DFT results

## a single Pt adatom on Co(0001) under 1.5% of biaxial compression
RPBE results
shortest distance to an Co atom at the transition state of the lowest-barrier hop: 2.40 Å
Δz from the clean surface's topmost atom, at the saddle point of the hop with the lowest activation energy: 1.98 Å
Bader charge at the saddle point for the most favorable hop: -0.48 e
absolute value of the Hirshfeld-projected spin moment on the adatom, easiest-hop TS: 0.54 μB